DFT results

crystal; system; functional; result
gaseous SnMe3(NH2); name: amidotrimethyltin; ωB97X-D3(BJ); largest angle subtended at Sn by C and N 112 deg
gaseous SnMe3(dmae)⁺; doublet, cation of: (2-dimethylaminoethoxo)trimethyltin; ωB97X-D3(BJ); "largest angle subtended at Sn by C and N 105 deg; min ∠C-Sn-O 100 deg; largest angle subtended at Sn by C and O 103 deg; bond angle ∠(N–Sn–O) 2 deg"
gaseous SnMe3(NCO)⁺; doublet, cation of: (isocyanato)trimethyltin; ωB97X-D3(BJ); largest angle subtended at Sn by C and N 113 deg
gaseous SnMe3(dmp); name: (3-dimethylaminopropyl)trimethyltin; ωB97X-D3(BJ); largest angle subtended at Sn by C and N 172 deg